Calculated properties

UAs (uranium arsenide) in R-3m, No. 166 by r2SCAN meta-GGA → unscreened Drude plasma energy 2.70 eV, minimum unscreened ħω_p over polarizations 2.53 eV, lowest plasmon frequency 12.30 eV, solar energy absorption of an opaque layer 61 %, VLT (10 nm film) 45 %, bandwidth of hyperbolic dispersion 0.00 eV
ZrTi2Ga in P4/mmm, No. 123 by r2SCAN meta-GGA → unscreened Drude plasma energy 2.38 eV, minimum unscreened ħω_p over polarizations 2.15 eV, lowest plasmon frequency 16.15 eV, solar energy absorption of an opaque layer 40 %, VLT (10 nm film) 20 %, bandwidth of hyperbolic dispersion 0.00 eV
Mn2Ni in I41/amd by r2SCAN meta-GGA → unscreened Drude plasma energy 3.15 eV, minimum unscreened ħω_p over polarizations 1.85 eV, lowest plasmon frequency 12.23 eV, solar energy absorption of an opaque layer 43 %, VLT (10 nm film) 15 %, bandwidth of hyperbolic dispersion 0.00 eV
BaMgCuGa in R3m, No. 160 by r2SCAN meta-GGA → unscreened Drude plasma energy 3.43 eV, minimum unscreened ħω_p over polarizations 2.71 eV, lowest plasmon frequency 9.72 eV, plasmonic quality factor −ε_1/ε_2 at 633 nm 0.52, solar energy absorption of an opaque layer 44 %, VLT (10 nm film) 44 %